Calculated properties

We ran DFT (r2SCAN) on a (0 0 1)-oriented surface of Mn6RhPt (P4/mmm, #123) and found that its E_surf is 1.82 J m-2.
We ran DFT (r2SCAN) on the (20-1) surface of Sr4Nb5O15 (C2/m) and found that its E_surf is 1.32 J m-2.
When a (0 4 1)-oriented surface of GdTaB4 (Pbam, #55) is calculated with DFT (r2SCAN), the E_surf is 2.31 J m-2.
We ran r2SCAN+rVV10 on a (1 5 1)-oriented surface of LaAg2Sb2 (Cmcm, #63) and found that its E_surf is 0.90 J m-2.
When a (1 3 1)-oriented surface of LaRhGe2 (Cmcm, #63) is calculated with DFT (r2SCAN), the E_surf is 1.06 J m-2.
We ran DFT (r2SCAN) on a (1 1 0)-oriented surface of VAu4 (I4/m, #87) and found that its E_surf is 1.23 J m-2.
We ran r2SCAN+U on a (01-11)-oriented surface of Li2BaMnV2O8 (P-3, #147) and found that its E_surf is 0.66 J m-2.
When a (0 0 1)-oriented surface of Ba2CuUO6 (I4/m, #87) is calculated with DFT (r2SCAN), the E_surf is 0.83 J m-2.
We ran DFT (r2SCAN) on a (11-20)-oriented surface of Ti3Al2 (R-3m, #166) and found that its E_surf is 1.94 J m-2.
We ran DFT (r2SCAN) on the (01-1) surface of Ni7PtSi8 (P-1) (no spin) and found that its E_surf is 1.86 J m-2.
We ran DFT (r2SCAN) on the (10-17) surface of Ti5C4O (R-3m) and found that its E_surf is 1.83 J m-2.
We ran DFT (r2SCAN) on a (11-20)-oriented surface of Ni2TiSi (P6_3/mmc, #194) (nonmagnetic calculation) and found that its E_surf is 2.44 J m-2.